DFT results

formula, functional, result
Ti(C2H5)(CH3)Cl2* on Al-terminated Al3Ti(110), rev-vdW-DF2, nearest-neighbour distance from adsorbate Ti to surface Ti 2.71 Å; shortest adsorbate-to-substrate Ti–Al bond distance 2.74 Å; shortest adsorbate-to-substrate C–Al bond distance 2.15 Å; shortest adsorbate-to-substrate Cl–Al bond distance 2.37 Å; longest Ti–C bond in the adsorbed species 2.40 Å; length of the Ti–H bond in the adsorbed state 2.10 Å
Ti(C6H6) adsorbed on Al-terminated γ-TiAl(110), rev-vdW-DF2, nearest-neighbour distance from adsorbate Ti to surface Ti 2.62 Å; shortest adsorbate-to-substrate Ti–Al bond distance 2.75 Å; longest Ti–C bond in the adsorbed species 2.37 Å; maximum C-C bond length within the adsorbate 1.44 Å